| compound | system | theory | remark | result |
|---|---|---|---|---|
| breaking of the Ga-O bond in a cluster model of Ga2O3, GaF2(H2O)-OGa(OH)2(H2O), by HF with H3O⁺ participation in the aqueous phase | with 3 extra explicit solvent waters and 1 molar etchant (already assembled), an alternative to the lowest-lying pathway found, new ligand first attaches to the metal center | ωB97M-V/SMD//B3LYP-D4 | this method missed its lab check; the metal has fewer neighbors than in many solids, so may react far more easily than its film; the metal may hold too few waters; ωB97M-V's barriers on metals are below measured ones; forms with a further bridge, which can be much lower, were left out | Gibbs free energy barrier at 25 °C (largest rise from the reactants or any preceding minimum) 49.1 kJ mol⁻¹ |
| Si–Si bond scission by NH2O⁻ in water for the silicon model cluster Si(SiH3)2F–SiH3 | explicit solvation by 3 further H2O, 1 mol dm⁻³ etchant, by an associative mechanism | ωB97M-V/SMD//B3LYP-D4 | this method missed its lab check; rough, as its top isn't a saddle | Gibbs free energy of activation ΔG‡ at 25 °C for the greatest climb from the reactants or any previously reached minimum (whether or not on the path) 72.1 kJ mol⁻¹; log10 of the reaction rate per bond in 1/s from the Eyring equation at 25 °C with 1 M etchant 0.2; log_10 of the second-order transition-state theory rate constant per bond in M⁻¹ s⁻¹ (25 °C, dilute limit) 8.0 |